{"formula": "bixbyite In2O3", "sg": "Ia-3", "case": "Os on In's site, charge +1, spin 1, on the In site with 6 O at a mean 2.18 Å, about Ci symmetry, nucleus: Os with 6 O at 1.99 to 2.05 Å, part of the defect and with the most spin", "xc": "HSE06 hybrid DFT", "remark": "transition-metal guests' couplings missed their lab check; much of the isotropic part may be the PAW potential's error; the PAW potential made test molecules' isotropic parts too large; the orbital term is left out, and may be large; the isotropic part lacks core polarization; in a test radical the isotropic part was over 25% off the all-electron value", "¹⁸⁹Os isotropic hyperfine coupling constant [MHz]": -332}